DFT results

CaYAu4Zn2 in P4/mmm was studied in DFT-r2SCAN, where its permittivity at 633 nm (ε1) equals -18 and its permittivity at 633 nm (ε2) equals 7.5.